We ran r2SCAN on PrMn2Ge2 in I4/mmm and found that its density is 6.83 g/cm³, its energy above competing phases is -118 meV/atom and its states at Fermi level is 0.45 per eV per atom.
We ran r²SCAN, harmonic on Al2CuRh3 in P4/mmm, no. 123 (element: Al) and found that its root-mean-square displacement of Al along one axis at 298 K by r2SCAN is 0.07 Å.